DFT results

With r2SCAN+U, we obtain for Co5AsO8 [C2/m] a largest atomic moment of 2.88 μB and a magnetisation of 0.00 T.